First-principles data

## In5Sn (#155), with the lattice vectors of Hg5Sn
GGA-PBE results
electronic DOS in a window of about ±0.2 eV centered on the Fermi energy: 0.498 states/eV per atom

## Ag4SbAs (P4mm)
GGA-PBE results
electronic DOS in a window of about ±0.2 eV centered on the Fermi energy: 0.420 states/eV per atom

## ReSSe (#164), with the lattice vectors of WSSe
PBE+D3(BJ) results
electronic DOS in a window of about ±0.2 eV centered on the Fermi energy: 0.709 states/eV per atom

## Co2Cu (#164), (0001)-plane biaxial strain: +1%
GGA-PBEsol results
electronic DOS in a window of about ±0.2 eV centered on the Fermi energy: 0.752 states/eV per atom
Fermi-surface average of vF: 3.689 10⁵ m/s
spin polarization near EF: -55.88 %
largest local spin magnetic moment μ_spin: 1.589 μB
mean biaxial stress (tension positive): 4.306 GPa

## C4Hf2MoZr (#12)
r²SCAN results
electronic DOS in a window of about ±0.2 eV centered on the Fermi energy: 0.342 states/eV per atom

## As2B3In2N3 (#160), at 1.5 GPa
rVV10 results
remark: doubtful
electronic DOS in a window of about ±0.2 eV centered on the Fermi energy: 0.173 states/eV per atom

## NiAs-type MoN, (0001)-plane biaxial strain: +0.5%
SCAN results
electronic DOS in a window of about ±0.2 eV centered on the Fermi energy: 0.462 states/eV per atom
Fermi-surface average of vF: 7.150 10⁵ m/s

## BaO3Re (#221)
r²SCAN results
electronic DOS in a window of about ±0.2 eV centered on the Fermi energy: 0.596 states/eV per atom